Relaxed structures from a DFT study of the Mo vacancy on Mo/Si-terminated C11b MoSi2(110)

They can include metastable forms and reference structures, such as a clean host or a free molecule. Learned potentials proposed many of the starting structures, and made any amorphous part.

A slab (Mo39Si80), relaxed in r2SCAN with the first 48 atoms held:
119
Lattice="2.2267 11.7548 0 -11.304 3.9183 0 0 0 24" pbc="T T F"
Mo 0 0 6.5
Si -2.249 1.314 6.5
Si -4.538 2.604 6.5
Si -0.02 2.604 6.5
Mo -6.787 3.918 6.5
Mo -2.269 3.918 6.5
Si -9.036 5.232 6.5
Si -4.518 5.232 6.5
Si -0.001 5.232 6.5
Si -6.807 6.523 6.5
Si -2.29 6.523 6.5
Mo -9.056 7.837 6.5
Mo -4.539 7.837 6.5
Mo -0.021 7.837 6.5
Si -6.788 9.15 6.5
Si -2.27 9.15 6.5
Si -9.076 10.441 6.5
Si -4.559 10.441 6.5
Si -0.042 10.441 6.5
Mo -6.808 11.755 6.5
Mo -2.291 11.755 6.5
Si -9.057 13.069 6.5
Si -4.54 13.069 6.5
Si -6.828 14.359 6.5
Mo -5.652 1.959 8.764
Mo -1.135 1.959 8.764
Si -7.901 3.273 8.764
Si -3.384 3.273 8.764
Si -10.19 4.564 8.764
Si -5.672 4.564 8.764
Si -1.155 4.564 8.764
Mo -7.921 5.877 8.764
Mo -3.404 5.877 8.764
Mo 1.113 5.877 8.764
Si -10.17 7.191 8.764
Si -5.653 7.191 8.764
Si -1.136 7.191 8.764
Si -7.942 8.482 8.764
Si -3.424 8.482 8.764
Si 1.093 8.482 8.764
Mo -5.673 9.796 8.764
Mo -1.156 9.796 8.764
Si -7.922 11.11 8.764
Si -3.405 11.109 8.764
Si 1.112 11.11 8.764
Si -5.694 12.4 8.764
Si -1.176 12.4 8.764
Mo -7.943 13.714 8.764
Si -2.249 1.306 11.036
Si -4.535 2.598 11.027
Si -0.02 2.61 11.043
Mo -11.291 3.921 11.018
Mo -6.79 3.924 11.03
Mo -2.269 3.919 11.016
Si -9.038 5.232 11.048
Si -4.523 5.23 11.027
Si -0.024 5.236 11.01
Si -6.808 6.523 11.04
Si -2.281 6.533 11.046
Mo -9.066 7.839 11.045
Mo -4.548 7.832 11.012
Mo -0.022 7.838 11.002
Si -2.272 9.14 11.024
Si -6.786 9.151 11.012
Si -4.549 10.442 11.025
Si -0.027 10.436 11.025
Si -9.071 10.467 10.997
Mo -2.285 11.743 11.014
Mo -6.804 11.758 11.008
Si -9.065 13.066 11.046
Si -4.542 13.058 11.03
Si -6.823 14.363 11.027
Mo 1.112 5.91 13.207
Si -7.91 8.503 13.235
Mo -1.138 1.945 13.261
Si -7.895 3.25 13.308
Si -3.396 3.248 13.299
Si -5.659 4.542 13.315
Si -10.178 4.574 13.332
Si -1.212 4.576 13.302
Mo -7.923 5.889 13.338
Mo -3.401 5.89 13.264
Si -5.649 7.176 13.321
Si -3.429 8.474 13.277
Mo -5.673 9.78 13.252
Mo -1.148 9.79 13.253
Si -7.933 11.102 13.296
Si -3.403 11.096 13.305
Si 1.124 11.123 13.283
Si -5.7 12.381 13.309
Si -1.175 12.389 13.303
Mo -7.947 13.712 13.274
Mo -3.426 13.687 13.259
Si -10.192 7.186 13.354
Si -1.132 7.226 13.389
Si 1.078 8.488 13.358
Mo -6.75 3.829 15.439
Mo -11.272 3.948 15.446
Mo -2.319 3.916 15.428
Mo 0.395 4.921 15.391
Mo -4.535 7.817 15.438
Mo -6.847 11.695 15.436
Mo -2.266 11.687 15.447
Si -2.281 1.294 15.543
Si -8.73 7.615 15.465
Si -2.333 9.125 15.478
Si -6.706 9.16 15.549
Si -0.013 10.5 15.478
Si -9.275 10.727 15.546
Si -4.531 2.55 15.562
Si -4.439 5.205 15.57
Si -2.138 6.426 15.551
Si -4.56 10.428 15.551
Si -4.512 13.013 15.553
Si -9.037 13.134 15.556
Si -6.815 14.279 15.569
Si -8.926 5.061 15.681
Si -6.629 6.308 15.677
Si -0.239 2.513 15.768

A slab (Mo39Si80), relaxed in r2SCAN with the first 48 atoms held:
119
Lattice="2.2267 11.7548 0 -11.304 3.9183 0 0 0 24" pbc="T T F"
Mo 0 0 6.5
Si -2.249 1.314 6.5
Si -4.538 2.604 6.5
Si -0.02 2.604 6.5
Mo -6.787 3.918 6.5
Mo -2.269 3.918 6.5
Si -9.036 5.232 6.5
Si -4.518 5.232 6.5
Si -0.001 5.232 6.5
Si -6.807 6.523 6.5
Si -2.29 6.523 6.5
Mo -9.056 7.837 6.5
Mo -4.539 7.837 6.5
Mo -0.021 7.837 6.5
Si -6.788 9.15 6.5
Si -2.27 9.15 6.5
Si -9.076 10.441 6.5
Si -4.559 10.441 6.5
Si -0.042 10.441 6.5
Mo -6.808 11.755 6.5
Mo -2.291 11.755 6.5
Si -9.057 13.069 6.5
Si -4.54 13.069 6.5
Si -6.828 14.359 6.5
Mo -5.652 1.959 8.764
Mo -1.135 1.959 8.764
Si -7.901 3.273 8.764
Si -3.384 3.273 8.764
Si -10.19 4.564 8.764
Si -5.672 4.564 8.764
Si -1.155 4.564 8.764
Mo -7.921 5.877 8.764
Mo -3.404 5.877 8.764
Mo 1.113 5.877 8.764
Si -10.17 7.191 8.764
Si -5.653 7.191 8.764
Si -1.136 7.191 8.764
Si -7.942 8.482 8.764
Si -3.424 8.482 8.764
Si 1.093 8.482 8.764
Mo -5.673 9.796 8.764
Mo -1.156 9.796 8.764
Si -7.922 11.11 8.764
Si -3.405 11.109 8.764
Si 1.112 11.11 8.764
Si -5.694 12.4 8.764
Si -1.176 12.4 8.764
Mo -7.943 13.714 8.764
Mo -0.003 0 11.03
Si -2.265 1.313 11.036
Si -4.533 2.61 11.028
Si -0.037 2.605 11.003
Mo -6.802 3.918 11.021
Mo -2.268 3.922 11.014
Si -9.049 5.223 11.02
Si -4.523 5.227 11.021
Si -6.799 6.518 11.01
Si -2.278 6.529 11.031
Mo -9.05 7.84 11.021
Mo -4.533 7.831 10.996
Mo -0.008 7.832 11.044
Si -6.779 9.147 10.997
Si -2.268 9.15 11.031
Si -4.536 10.443 11.002
Si -0.041 10.443 11.038
Mo -6.823 11.751 11.039
Mo -2.29 11.764 11.003
Si -4.54 13.072 11.015
Si -6.835 14.359 11.039
Si 0.007 5.241 11.069
Si -9.074 10.445 11.054
Si -9.068 13.066 11.054
Mo -3.413 5.875 13.243
Si -10.226 7.195 13.188
Si -7.832 8.441 13.196
Mo -5.625 9.758 13.182
Si -5.663 12.402 13.231
Mo -1.151 1.992 13.276
Si -7.924 3.277 13.318
Si -3.404 3.285 13.3
Si -10.205 4.586 13.316
Si -5.689 4.561 13.294
Si -1.164 4.592 13.322
Mo -7.959 5.889 13.264
Si -5.651 7.165 13.279
Si -1.131 7.201 13.34
Si -3.423 8.473 13.306
Mo -10.18 9.784 13.329
Mo -1.166 9.807 13.262
Si -3.432 11.084 13.293
Si 1.092 11.123 13.319
Si -1.206 12.399 13.318
Mo -7.943 13.725 13.32
Mo -3.441 13.715 13.264
Si 1.101 8.482 13.401
Si -7.965 11.128 13.362
Si -9.121 7.734 15.307
Mo -7.329 9.603 15.309
Mo -0.025 0.101 15.445
Mo -6.832 3.931 15.437
Mo -2.293 3.969 15.44
Mo -4.617 7.803 15.425
Mo -2.406 11.729 15.438
Si -6.892 12.103 15.415
Si -4.543 5.211 15.533
Si -6.775 6.533 15.547
Mo -0.061 7.937 15.525
Si -2.303 9.151 15.517
Si -4.721 10.313 15.542
Si -2.319 1.346 15.576
Si -4.572 2.614 15.573
Si -0.153 2.622 15.595
Si -8.999 5.231 15.625
Si -0.221 5.45 15.593
Si -2.413 6.578 15.56
Si -0.134 10.534 15.558
Si -4.518 13.129 15.553
Si -9.189 13.261 15.686
Si -6.938 14.528 15.666

A slab (Mo39Si80), relaxed in r2SCAN with the first 48 atoms held:
119
Lattice="2.2267 11.7548 0 -11.304 3.9183 0 0 0 24" pbc="T T F"
Mo 0 0 6.5
Si -2.249 1.314 6.5
Si -4.538 2.604 6.5
Si -0.02 2.604 6.5
Mo -6.787 3.918 6.5
Mo -2.269 3.918 6.5
Si -9.036 5.232 6.5
Si -4.518 5.232 6.5
Si -0.001 5.232 6.5
Si -6.807 6.523 6.5
Si -2.29 6.523 6.5
Mo -9.056 7.837 6.5
Mo -4.539 7.837 6.5
Mo -0.021 7.837 6.5
Si -6.788 9.15 6.5
Si -2.27 9.15 6.5
Si -9.076 10.441 6.5
Si -4.559 10.441 6.5
Si -0.042 10.441 6.5
Mo -6.808 11.755 6.5
Mo -2.291 11.755 6.5
Si -9.057 13.069 6.5
Si -4.54 13.069 6.5
Si -6.828 14.359 6.5
Mo -5.652 1.959 8.764
Mo -1.135 1.959 8.764
Si -7.901 3.273 8.764
Si -3.384 3.273 8.764
Si -10.19 4.564 8.764
Si -5.672 4.564 8.764
Si -1.155 4.564 8.764
Mo -7.921 5.877 8.764
Mo -3.404 5.877 8.764
Mo 1.113 5.877 8.764
Si -10.17 7.191 8.764
Si -5.653 7.191 8.764
Si -1.136 7.191 8.764
Si -7.942 8.482 8.764
Si -3.424 8.482 8.764
Si 1.093 8.482 8.764
Mo -5.673 9.796 8.764
Mo -1.156 9.796 8.764
Si -7.922 11.11 8.764
Si -3.405 11.109 8.764
Si 1.112 11.11 8.764
Si -5.694 12.4 8.764
Si -1.176 12.4 8.764
Mo -7.943 13.714 8.764
Si -2.254 1.311 11.027
Si -4.542 2.61 11.027
Si -0.007 2.608 11.046
Mo -6.794 3.929 11.014
Mo -2.269 3.918 11.016
Si -9.046 5.235 11.024
Si -4.526 5.236 11.036
Si -0.009 5.21 11.01
Si -6.804 6.538 11.024
Si -2.285 6.521 11.043
Mo -9.055 7.835 11.002
Mo -4.53 7.846 11.018
Mo -0.024 7.827 11.045
Si -6.794 9.145 11.046
Si -2.271 9.148 11.048
Si -9.051 10.433 10.997
Si -4.553 10.444 11.027
Si -0.042 10.44 11.041
Mo -2.287 11.749 11.03
Mo 2.218 11.749 11.012
Mo -6.803 11.757 11.008
Si -9.055 13.07 11.012
Si -4.55 13.071 11.03
Si -6.823 14.368 11.025
Si 1.127 8.499 13.235
Mo -10.163 9.778 13.207
Mo -5.676 1.972 13.259
Mo -1.123 1.956 13.264
Si -7.912 3.281 13.305
Si -3.412 3.275 13.299
Si -1.173 4.508 13.302
Si -10.199 4.564 13.277
Si -5.682 4.571 13.303
Mo -7.922 5.887 13.253
Mo -3.418 5.882 13.261
Si -5.636 7.195 13.283
Si -3.41 8.487 13.332
Mo -5.678 9.793 13.274
Mo -1.147 9.789 13.338
Si -7.934 11.104 13.296
Si -3.422 11.126 13.308
Si 1.102 11.12 13.321
Si -5.714 12.404 13.309
Si -1.189 12.422 13.315
Mo -7.957 13.722 13.252
Si -10.138 7.177 13.389
Si -1.151 7.175 13.354
Si -7.944 8.466 13.359
Mo -0.015 0.014 15.438
Mo -2.297 3.877 15.428
Mo -6.833 3.973 15.447
Mo -0.074 5.73 15.389
Mo -4.498 7.85 15.446
Mo -6.88 11.751 15.436
Mo -2.349 11.832 15.439
Si -9.088 5.191 15.478
Si -4.551 5.214 15.542
Si -6.741 6.517 15.478
Si -0.053 8.23 15.465
Si -8.927 10.125 15.546
Si -9.008 13.136 15.549
Si -2.233 1.397 15.57
Si -4.582 2.638 15.561
Si -0.028 2.785 15.551
Si -6.721 9.136 15.556
Si -4.622 10.493 15.568
Si -4.574 13.12 15.553
Si -6.84 14.366 15.551
Si -2.363 9.331 15.682
Si -0.139 10.704 15.676
Si -2.478 6.379 15.768

A slab (Mo39Si80), relaxed in r2SCAN with the first 48 atoms held:
119
Lattice="2.2267 11.7548 0 -11.304 3.9183 0 0 0 24" pbc="T T F"
Mo 0 0 6.5
Si -2.249 1.314 6.5
Si -4.538 2.604 6.5
Si -0.02 2.604 6.5
Mo -6.787 3.918 6.5
Mo -2.269 3.918 6.5
Si -9.036 5.232 6.5
Si -4.518 5.232 6.5
Si -0.001 5.232 6.5
Si -6.807 6.523 6.5
Si -2.29 6.523 6.5
Mo -9.056 7.837 6.5
Mo -4.539 7.837 6.5
Mo -0.021 7.837 6.5
Si -6.788 9.15 6.5
Si -2.27 9.15 6.5
Si -9.076 10.441 6.5
Si -4.559 10.441 6.5
Si -0.042 10.441 6.5
Mo -6.808 11.755 6.5
Mo -2.291 11.755 6.5
Si -9.057 13.069 6.5
Si -4.54 13.069 6.5
Si -6.828 14.359 6.5
Mo -5.652 1.959 8.764
Mo -1.135 1.959 8.764
Si -7.901 3.273 8.764
Si -3.384 3.273 8.764
Si -10.19 4.564 8.764
Si -5.672 4.564 8.764
Si -1.155 4.564 8.764
Mo -7.921 5.877 8.764
Mo -3.404 5.877 8.764
Mo 1.113 5.877 8.764
Si -10.17 7.191 8.764
Si -5.653 7.191 8.764
Si -1.136 7.191 8.764
Si -7.942 8.482 8.764
Si -3.424 8.482 8.764
Si 1.093 8.482 8.764
Mo -5.673 9.796 8.764
Mo -1.156 9.796 8.764
Si -7.922 11.11 8.764
Si -3.405 11.109 8.764
Si 1.112 11.11 8.764
Si -5.694 12.4 8.764
Si -1.176 12.4 8.764
Mo -7.943 13.714 8.764
Mo -0.003 0.006 11.031
Si -4.53 2.609 11.05
Si -0.019 2.602 11.029
Mo -6.79 3.925 11.026
Mo -2.276 3.913 10.99
Si -9.047 5.231 11.021
Si -4.525 5.229 11.03
Si 0.019 5.238 10.983
Si -6.807 6.532 11.02
Si -2.284 6.529 11.019
Mo -9.059 7.84 11.005
Mo -4.537 7.834 11.018
Mo -0.016 7.825 11.03
Si -2.274 9.148 11.031
Si -9.07 10.436 11.046
Si -4.556 10.444 11.03
Si -0.039 10.444 11.036
Mo -6.808 11.755 11.017
Mo -2.289 11.756 11.019
Si -9.062 13.065 11.036
Si -4.537 13.07 11.036
Si -6.827 14.362 11.032
Si -2.253 1.312 11.054
Si -6.799 9.143 11.051
Si -1.133 4.576 13.043
Mo -5.621 1.966 13.291
Mo -1.134 1.959 13.313
Si -7.889 3.275 13.31
Si -10.188 4.569 13.321
Si -5.665 4.565 13.293
Mo 1.092 5.833 13.33
Mo -7.94 5.891 13.26
Mo -3.417 5.886 13.257
Si -10.149 7.185 13.252
Si -5.662 7.194 13.279
Si -1.173 7.184 13.325
Si -3.435 8.483 13.319
Si 1.075 8.481 13.328
Mo -5.687 9.805 13.265
Mo -1.162 9.794 13.271
Si -7.914 11.114 13.283
Si -3.406 11.108 13.304
Si 1.117 11.11 13.329
Si -5.683 12.41 13.304
Si -1.176 12.391 13.309
Mo -7.94 13.705 13.267
Si -3.334 3.301 13.38
Si -7.978 8.469 13.381
Mo -1.312 4.592 15.343
Mo -6.761 3.944 15.438
Mo -0.073 7.745 15.435
Mo -4.603 7.839 15.439
Mo -6.789 11.785 15.447
Mo -11.241 3.91 15.475
Si -8.957 5.117 15.527
Si -4.532 5.279 15.493
Si -6.848 6.515 15.486
Si -8.958 10.622 15.532
Mo -2.297 11.717 15.457
Si -2.314 1.118 15.565
Si -4.597 2.564 15.623
Si -6.742 9.212 15.574
Si -2.301 9.151 15.572
Si -0.066 10.321 15.565
Si -4.591 10.417 15.567
Si -9.061 13.106 15.572
Si -4.509 13.091 15.583
Si -6.809 14.339 15.556
Si -2.501 6.664 15.791
Si -0.415 2.405 15.933
Si 0.815 5.226 16.072

A slab (Mo39Si80), relaxed in r2SCAN with the first 48 atoms held:
119
Lattice="2.2267 11.7548 0 -11.304 3.9183 0 0 0 24" pbc="T T F"
Mo 0 0 6.5
Si -2.249 1.314 6.5
Si -4.538 2.604 6.5
Si -0.02 2.604 6.5
Mo -6.787 3.918 6.5
Mo -2.269 3.918 6.5
Si -9.036 5.232 6.5
Si -4.518 5.232 6.5
Si -0.001 5.232 6.5
Si -6.807 6.523 6.5
Si -2.29 6.523 6.5
Mo -9.056 7.837 6.5
Mo -4.539 7.837 6.5
Mo -0.021 7.837 6.5
Si -6.788 9.15 6.5
Si -2.27 9.15 6.5
Si -9.076 10.441 6.5
Si -4.559 10.441 6.5
Si -0.042 10.441 6.5
Mo -6.808 11.755 6.5
Mo -2.291 11.755 6.5
Si -9.057 13.069 6.5
Si -4.54 13.069 6.5
Si -6.828 14.359 6.5
Mo -5.652 1.959 8.764
Mo -1.135 1.959 8.764
Si -7.901 3.273 8.764
Si -3.384 3.273 8.764
Si -10.19 4.564 8.764
Si -5.672 4.564 8.764
Si -1.155 4.564 8.764
Mo -7.921 5.877 8.764
Mo -3.404 5.877 8.764
Mo 1.113 5.877 8.764
Si -10.17 7.191 8.764
Si -5.653 7.191 8.764
Si -1.136 7.191 8.764
Si -7.942 8.482 8.764
Si -3.424 8.482 8.764
Si 1.093 8.482 8.764
Mo -5.673 9.796 8.764
Mo -1.156 9.796 8.764
Si -7.922 11.11 8.764
Si -3.405 11.109 8.764
Si 1.112 11.11 8.764
Si -5.694 12.4 8.764
Si -1.176 12.4 8.764
Mo -7.943 13.714 8.764
Si -4.53 2.594 11.024
Mo -6.79 3.912 11.021
Mo -2.26 3.92 11.024
Si -4.539 5.22 11.006
Si -0.01 5.235 11.008
Si -6.812 6.515 11.043
Si -2.288 6.534 10.992
Mo -9.069 7.82 11.039
Mo -4.551 7.832 11.008
Mo -0.022 7.847 10.986
Si -6.787 9.145 11.013
Si -2.277 9.151 11.02
Si -4.549 10.443 11.025
Si -9.066 10.453 11.002
Si -0.028 10.452 11.034
Mo -6.799 11.748 10.998
Mo -2.281 11.757 11.015
Si -9.056 13.067 11.031
Si -4.545 13.057 11.033
Si -6.826 14.356 11.041
Si -2.235 1.326 11.085
Si -0.02 2.607 11.064
Mo -11.3 3.93 11.053
Si -9.043 5.22 11.062
Si -1.18 4.691 13.246
Mo -3.444 5.889 13.186
Mo 1.099 5.936 13.174
Si -1.181 7.223 13.239
Si -7.928 8.508 13.232
Mo -1.16 9.793 13.243
Si -7.892 3.246 13.318
Si -3.389 3.267 13.28
Si -5.65 4.546 13.292
Mo -7.909 5.869 13.33
Si -5.665 7.177 13.324
Si -3.432 8.479 13.292
Si 1.075 8.468 13.305
Mo -5.676 9.785 13.251
Si -7.958 11.089 13.287
Si -3.401 11.091 13.293
Si -5.704 12.371 13.312
Si -1.143 12.383 13.337
Mo -7.936 13.68 13.261
Mo -3.4 13.687 13.268
Mo -1.125 1.968 13.37
Si -10.181 4.548 13.425
Si -10.162 7.143 13.362
Si 1.125 11.091 13.357
Mo 0.124 4.506 15.322
Mo -6.683 3.846 15.435
Si -2.091 6.014 15.397
Si -8.759 7.546 15.422
Mo -0.147 7.713 15.413
Mo -4.527 7.809 15.435
Mo -6.881 11.646 15.436
Mo -2.267 11.726 15.438
Si -2.11 3.322 15.506
Si -4.445 5.258 15.523
Si -6.699 9.106 15.525
Si -2.309 9.151 15.523
Si -9.271 10.39 15.536
Si -9.089 12.976 15.505
Si -4.534 12.995 15.544
Si -6.756 14.212 15.549
Mo -8.995 15.484 15.533
Si -4.549 2.487 15.575
Si -0.068 10.261 15.564
Si -4.555 10.42 15.553
Si -2.115 0.967 15.717
Si -8.944 4.984 15.704
Si -6.658 6.335 15.687

A slab (Mo39Si80), relaxed in r2SCAN with the first 48 atoms held:
119
Lattice="2.2267 11.7548 0 -11.304 3.9183 0 0 0 24" pbc="T T F"
Mo 0 0 6.5
Si -2.249 1.314 6.5
Si -4.538 2.604 6.5
Si -0.02 2.604 6.5
Mo -6.787 3.918 6.5
Mo -2.269 3.918 6.5
Si -9.036 5.232 6.5
Si -4.518 5.232 6.5
Si -0.001 5.232 6.5
Si -6.807 6.523 6.5
Si -2.29 6.523 6.5
Mo -9.056 7.837 6.5
Mo -4.539 7.837 6.5
Mo -0.021 7.837 6.5
Si -6.788 9.15 6.5
Si -2.27 9.15 6.5
Si -9.076 10.441 6.5
Si -4.559 10.441 6.5
Si -0.042 10.441 6.5
Mo -6.808 11.755 6.5
Mo -2.291 11.755 6.5
Si -9.057 13.069 6.5
Si -4.54 13.069 6.5
Si -6.828 14.359 6.5
Mo -5.652 1.959 8.764
Mo -1.135 1.959 8.764
Si -7.901 3.273 8.764
Si -3.384 3.273 8.764
Si -10.19 4.564 8.764
Si -5.672 4.564 8.764
Si -1.155 4.564 8.764
Mo -7.921 5.877 8.764
Mo -3.404 5.877 8.764
Mo 1.113 5.877 8.764
Si -10.17 7.191 8.764
Si -5.653 7.191 8.764
Si -1.136 7.191 8.764
Si -7.942 8.482 8.764
Si -3.424 8.482 8.764
Si 1.093 8.482 8.764
Mo -5.673 9.796 8.764
Mo -1.156 9.796 8.764
Si -7.922 11.11 8.764
Si -3.405 11.109 8.764
Si 1.112 11.11 8.764
Si -5.694 12.4 8.764
Si -1.176 12.4 8.764
Mo -7.943 13.714 8.764
Si -2.253 1.306 11.037
Si -4.532 2.602 11.032
Si -0.024 2.591 11.001
Mo -11.302 3.917 11.016
Mo -6.787 3.925 11.028
Mo -2.265 3.921 11.027
Si -9.035 5.221 11.028
Si -0.013 5.237 10.997
Si -6.798 6.519 11.028
Mo -9.053 7.823 11.001
Mo -4.542 7.831 11.028
Mo -0.033 7.83 11.035
Si -2.28 9.148 11.036
Si -6.782 9.154 11.002
Si -4.556 10.445 11.033
Si -0.037 10.436 11.034
Si -9.063 10.457 11.002
Mo -6.804 11.763 10.998
Mo -2.286 11.75 11.024
Si -9.068 13.061 11.04
Si -4.542 13.062 11.032
Si -6.823 14.36 11.024
Si -4.508 5.233 11.061
Si -2.283 6.527 11.071
Si -10.192 7.173 13.201
Si -7.931 8.507 13.196
Mo -10.155 9.786 13.164
Mo -1.111 1.961 13.278
Si -7.896 3.255 13.3
Si -3.38 3.273 13.325
Si -1.118 4.51 13.257
Si -10.181 4.556 13.309
Si -5.67 4.551 13.301
Mo -7.934 5.887 13.308
Mo -3.406 5.894 13.33
Si -5.667 7.176 13.321
Si -3.46 8.479 13.324
Mo -5.707 9.791 13.254
Mo -1.171 9.824 13.277
Si -7.953 11.097 13.281
Si -3.428 11.105 13.314
Si 1.115 11.119 13.292
Si -5.716 12.389 13.305
Si -1.182 12.412 13.327
Mo -7.959 13.721 13.267
Mo -3.427 13.702 13.265
Si -1.175 7.308 13.392
Si 1.077 8.482 13.371
Mo -0.467 5.914 15.268
Si -8.969 7.656 15.293
Mo -6.761 3.849 15.441
Mo -2.174 3.932 15.439
Mo -11.275 3.957 15.448
Mo -6.908 11.725 15.423
Mo -4.671 7.875 15.471
Si -2.446 9.232 15.529
Si -0.058 10.57 15.489
Si -9.392 10.79 15.52
Mo -2.301 11.729 15.456
Si -2.231 1.34 15.606
Si -4.553 2.546 15.578
Si -0.062 2.64 15.632
Si -8.956 5.028 15.605
Si -4.527 5.145 15.575
Si -6.753 6.356 15.643
Si -6.831 9.217 15.56
Si -4.65 10.47 15.572
Si -4.547 13.037 15.559
Si -9.059 13.169 15.553
Si -6.825 14.281 15.562
Si -2.658 6.534 16.048

A slab (Mo39Si80), relaxed in r2SCAN with the first 48 atoms held:
119
Lattice="2.2267 11.7548 0 -11.304 3.9183 0 0 0 24" pbc="T T F"
Mo 0 0 6.5
Si -2.249 1.314 6.5
Si -4.538 2.604 6.5
Si -0.02 2.604 6.5
Mo -6.787 3.918 6.5
Mo -2.269 3.918 6.5
Si -9.036 5.232 6.5
Si -4.518 5.232 6.5
Si -0.001 5.232 6.5
Si -6.807 6.523 6.5
Si -2.29 6.523 6.5
Mo -9.056 7.837 6.5
Mo -4.539 7.837 6.5
Mo -0.021 7.837 6.5
Si -6.788 9.15 6.5
Si -2.27 9.15 6.5
Si -9.076 10.441 6.5
Si -4.559 10.441 6.5
Si -0.042 10.441 6.5
Mo -6.808 11.755 6.5
Mo -2.291 11.755 6.5
Si -9.057 13.069 6.5
Si -4.54 13.069 6.5
Si -6.828 14.359 6.5
Mo -5.652 1.959 8.764
Mo -1.135 1.959 8.764
Si -7.901 3.273 8.764
Si -3.384 3.273 8.764
Si -10.19 4.564 8.764
Si -5.672 4.564 8.764
Si -1.155 4.564 8.764
Mo -7.921 5.877 8.764
Mo -3.404 5.877 8.764
Mo 1.113 5.877 8.764
Si -10.17 7.191 8.764
Si -5.653 7.191 8.764
Si -1.136 7.191 8.764
Si -7.942 8.482 8.764
Si -3.424 8.482 8.764
Si 1.093 8.482 8.764
Mo -5.673 9.796 8.764
Mo -1.156 9.796 8.764
Si -7.922 11.11 8.764
Si -3.405 11.109 8.764
Si 1.112 11.11 8.764
Si -5.694 12.4 8.764
Si -1.176 12.4 8.764
Mo -7.943 13.714 8.764
Si -2.255 1.308 11.04
Si -4.531 2.603 11.028
Si -0.024 2.595 11.01
Mo -11.301 3.921 11.013
Mo -6.786 3.925 11.02
Mo -2.261 3.92 11.028
Si -9.035 5.225 11.027
Si -0.011 5.235 11.011
Si -6.797 6.523 11.032
Si -2.296 6.524 11.044
Mo -9.055 7.826 11.008
Mo -4.541 7.831 11.028
Mo -0.031 7.829 11.021
Si -6.78 9.152 11.013
Si -2.288 9.153 11.033
Si -4.556 10.443 11.046
Si -0.034 10.444 11.03
Si -9.07 10.451 11.017
Mo -6.809 11.757 11.003
Mo -2.291 11.755 11.018
Si -9.067 13.062 11.039
Si -4.544 13.058 11.028
Si -6.822 14.361 11.019
Si -4.504 5.232 11.061
Si -10.198 7.184 13.218
Si -1.165 7.28 13.249
Si -7.93 8.51 13.216
Mo -10.172 9.79 13.191
Mo -1.153 9.844 13.231
Mo -1.116 1.965 13.283
Si -7.899 3.254 13.289
Si -3.384 3.265 13.314
Si -5.675 4.55 13.284
Si -1.124 4.534 13.309
Si -10.183 4.558 13.302
Mo -7.928 5.885 13.302
Mo -3.4 5.885 13.318
Si -5.649 7.176 13.342
Mo -5.701 9.784 13.27
Si -7.964 11.095 13.296
Si -3.421 11.095 13.341
Si 1.104 11.12 13.31
Si -5.718 12.38 13.305
Si -1.186 12.409 13.332
Mo -7.948 13.727 13.251
Mo -3.434 13.7 13.252
Si -3.453 8.502 13.374
Si 1.087 8.505 13.365
Mo -0.675 6.083 15.32
Si -8.942 7.623 15.295
Mo -6.767 3.848 15.433
Mo -11.278 3.947 15.448
Si -1.823 8.425 15.393
Mo -6.924 11.718 15.425
Si -4.557 2.518 15.534
Mo -2.228 3.922 15.475
Si -4.543 5.127 15.528
Mo -4.597 7.834 15.519
Si -0.148 10.484 15.55
Si -9.557 10.891 15.492
Mo -2.332 11.758 15.466
Si -4.593 13.016 15.534
Si -9.049 13.198 15.524
Si -6.827 14.28 15.546
Si -2.228 1.299 15.599
Si -0.081 2.628 15.62
Si -8.959 5.034 15.574
Si -6.715 6.362 15.613
Si -6.751 9.206 15.601
Si -4.602 10.455 15.609
Si -2.799 6.345 16.522
